First-principles data

r²SCAN+rVV10 run on C10H10Br2Cl4CuN2 in P-1 finished: C 2p PDOS per atom integrated over occupied states = 2.6, centroid of the occupied C 2p PDOS (E_VBM = 0) = -5.48 eV, Br 4p PDOS per atom integrated over occupied states = 4.9, centroid of the occupied Br 4p PDOS (E_VBM = 0) = -2.59 eV, Cl 3p PDOS per atom integrated over occupied states = 5.6, centroid of the occupied Cl 3p PDOS (E_VBM = 0) = -1.66 eV
DFT (r2SCAN) run on Na2PtSe2 in No. 36 finished: elastic constant C11 = 124 GPa, elastic constant C12 = 23.8 GPa, elastic constant C13 = 20.4 GPa, elastic constant C22 = 49.7 GPa, elastic constant C23 = 24.7 GPa, elastic constant C33 = 47.2 GPa
DFT (r2SCAN) run on Y2TiMoO8 in No. 82 finished: avg. Bader charge (Y) = 2.31 e, avg. Bader charge (Ti) = 2.27 e, avg. Bader charge (Mo) = 2.81 e, avg. Bader charge (O) = -1.21 e
DFT (r2SCAN) run on Sc2RhPdAl4 in No. 38 finished: elastic constant C44 = 42.1 GPa, elastic constant C55 = 62.2 GPa, elastic constant C66 = 91.5 GPa
r²SCAN+rVV10 run on AgCd2AlTe4 in No. 121 finished: average Bader volume of Ag = 25.7 Å^3, average Bader volume of Cd = 24.2 Å^3, average Bader volume of Al = 8.5 Å^3, average Bader volume of Te = 44.1 Å^3
DFT (r2SCAN) run on Cu3SiSeS3 in No. 8 finished: DOS at E_F = 0.78 per eV per atom
DFT (r2SCAN) run on Sc5HfAl4 in No. 123 finished: formation energy per atom = -0.37 eV/atom
DFT (r2SCAN) run on Ca2Pd2Cu in Immm finished: Im ε_inter at ħω = 0.5 eV = 34, Im ε_inter at ħω = 0.75 eV = 35, Im ε_inter at ħω = 1 eV = 23, Im ε_inter at ħω = 1.25 eV = 13, Im ε_inter at ħω = 1.5 eV = 12, Im ε_inter at ħω = 2 eV = 10
r²SCAN+U run on Cr3(PO4)2 in P21/c finished: K/G = 2.26, P-wave velocity V_P = 6.64 km s⁻¹, transverse acoustic velocity = 3.50 km s⁻¹, v_m = 3.91 km s⁻¹, Debye temperature θ_D = 512 K, lower limit of lattice thermal conductivity = 1.5 W/mK
DFT (r2SCAN) run on ScZr2Sn in No. 123 finished: Sc 3d PDOS per atom integrated over occupied states = 1.8, scandium 3d band centre (filled states only, Fermi level at zero) = -1.35 eV, Zr 4d PDOS per atom integrated over occupied states = 3.2, zirconium 4d band centre (filled states only, Fermi level at zero) = -1.41 eV, Sn 5s PDOS per atom integrated over occupied states = 1.3, tin 5s band centre (filled states only, Fermi level at zero) = -8.08 eV
DFT (r2SCAN) run on AgInO(SO4) in No. 15 finished: n-type DOS effective mass = 0.42 m₀, effective conduction band density of states (300 K) = 6.8e+18 cm⁻³, energy distance from the lowest conduction band to the next = 2.92 eV, m_h = 6.2 m₀, effective hole mass for density of states calculations = 6.2 m₀, valence-band effective DOS at 300 K = 3.9e+20 cm⁻³
r²SCAN + spin-orbit coupling run on TlPbInBr6 in P-31c finished: magnitude of the valence-band spin splitting = 0.00 meV, linear spin-splitting coefficient for holes = 0.00 eV Å, conduction band spin-splitting energy = 0.00 meV, spin-splitting coefficient α_CB = 0.00 eV Å